Compound & Symmetry & Case & lab value & Theory & Result \\
\hline
monoclinic TiGe2O6 & No. 5 & - & - & DFT (PBE) & conduction-band effective mass 1.61 m₀ \\
wurtzite GaP & P63mc & (10-10) surface, 6.6 Å film & GaP (F-43m): ionisation energy = 6 eV (approximate) & HSE06@PBE & ionisation energy 5.73 eV \\
orthorhombic LiC6 & No. 65 & point defect Zn(Li), site fraction 1/4 & - & DFT (PBEsol) & density of electronic states g(E) within roughly 0.4 eV on either side of the Fermi level 0.179 states/eV per atom \\
tetragonal InAgSe2 & - & (110) facet, film thickness 6.4 Å & - & DFT (r2SCAN) & ⟨dNN⟩ 2.558 Å; film thickness (nucleus to nucleus) 5.037 Å; minimum atomic pair distance r_min 2.507 Å \\
MgCdSe2 & I-42d & (110) surface, 12.7 Å film & - & DFT (PBEsol) & calculated minimum direct band gap 1.868 eV \\
tetragonal In2PSb & No. 115 & - & - & PET-MAD-S 1.6 (machine-learned potential) & elastic stiffness coefficient c44 32.39 GPa; ν_VRH 0.299; empirically estimated Vickers hardness 3.678 GPa \\
cubic Fe4CuCoO8 & No. 216 & - & - & MACE-MPA-0 (machine-learned potential) & speed of sound (shear waves, polycrystal) 3.416 km/s; Debye temperature derived from elastic moduli 509.4 K \\
monoclinic Ge2STe & No. 8 & (010) facet, film thickness 4.0 Å & - & DFT (PBE) & ⟨dNN⟩ 2.533 Å; film thickness (nucleus to nucleus) 2.122 Å; minimum atomic pair distance r_min 2.439 Å \\